First-principles data

| formula | symmetry | case | theory | remark | result |
|---|---|---|---|---|---|
| monoclinic HfO2 | - | oxygen vacancies, four-coordinate oxygen site, q = +2, without phonon-carrier scattering, defect density 1 × 10²⁰ cm⁻³ | HSE06 (partly with r2SCAN force constants) + T-matrix and Boltzmann transport | the same calculation in r2SCAN missed its lab check on dopants that give free carriers; the defect's scattering is probably a little low; the host's anharmonic force constants fit less well than usual; a lower structure may have been missed; this charge state may not be the stable one | average phonon-defect scattering rate at 1.5 THz 6.0 ns⁻¹; average phonon-defect scattering rate at 2 THz 33 ns⁻¹; average phonon-defect scattering rate at 3 THz 91 ns⁻¹; average phonon-defect scattering rate at 4 THz 84 ns⁻¹; average phonon-defect scattering rate at 6 THz 81 ns⁻¹; average phonon-defect scattering rate at 8 THz 140 ns⁻¹ |
| zinc-blende GaAs | F-43m | Ti on Ga's site, in its lowest form at each charge | DD-r2SCAN | - | triply degenerate eigenvalue of the elastic dipole tensor (q = -1, E_F = E_v, > 0 for dilatation of the crystal) 3.7 eV |